Calculated properties

| Compound | Symmetry | Theory | Result |
|---|---|---|---|
| Cs2ZnSnTe4 (cesium zinc tin telluride) | Fddd | r²SCAN+rVV10 | average volume per atom 40.7 A^3/atom |
| Cu4WO5 | I-4 | r²SCAN+rVV10 | ρ_calc 6.43 g/cm3; cohesive energy of the solid 5.05 eV/atom |